Calculated properties

β-silicon nitride, nitrogen vacancy next to a carbon atom occupying a nitrogen lattice site, defect charge +2, sites: N (3 × Si at 1.73 Å) and N (3 × Si at 1.73–1.74 Å) / r²SCAN (remark: such values missed their lab check) / initial-state N 1s core-level shift (CLS) in binding energy vs. pristine bulk, mean over 2 atoms 2.6 Å from the defect centre 1.14 eV / initial-state N 1s core-level shift (CLS) in binding energy vs. pristine bulk, mean over 2 atoms 2.8 Å from the defect centre 1.51 eV / initial-state N 1s core-level shift (CLS) in binding energy vs. pristine bulk, mean over 2 atoms 3.1 Å from the defect centre 1.23 eV / initial-state N 1s core-level shift (CLS) in binding energy vs. pristine bulk, mean over 2 atoms 3.6 Å from the defect centre 0.64 eV / initial-state N 1s core-level shift (CLS) in binding energy vs. pristine bulk, mean over 2 atoms 3.7 Å from the defect centre 1.87 eV / nitrogen 1s initial-state chemical shift in binding energy, referenced to the perfect lattice and averaged over the 2 atoms in the lower-valued of 2 distinct sets lying 4.1 Å from the centre of the defect 0.54 eV
α-gallium nitride, interstitial nitrogen next to an aluminum atom occupying a gallium lattice site, defect charge of -1 / r²SCAN (remark: such values missed their lab check) / initial-state chemical shift of the nitrogen 1s binding energy, referenced to the perfect lattice, for the atom with the higher value of 2 distinct kinds lying 3.2 Å from the centre of the defect -0.48 eV / ΔEB(N 1s) w.r.t. perfect bulk (initial-state approx., 1 atom, 3.3 Å from defect center) -0.50 eV
wurtzite AlN (P63mc), vacancy of Al next to interstitial H, charge -2 / r²SCAN (remark: such values missed their lab check) / ΔEB(N 1s) w.r.t. perfect bulk (initial-state approx., 1 atom, 1.5 Å from defect center) -0.48 eV / initial-state N 1s core-level shift (CLS) in binding energy vs. pristine bulk, mean over 2 atoms 2.3 Å from the defect centre -2.45 eV / ΔEB(N 1s) w.r.t. perfect bulk (initial-state approx., 1 atom, 2.4 Å from defect center) -2.24 eV / ΔEB(N 1s) w.r.t. perfect bulk (initial-state approx., 1 atom, 3.0 Å from defect center) -0.94 eV